r2SCAN with HSE06 band edges run on double perovskite Sr2NdTaO6, La_Sr defect, in the growth environment that most promotes this defect (remark: further charges may be stable) finished: energy of defect formation with the Fermi level at the gap centre = -1.30 eV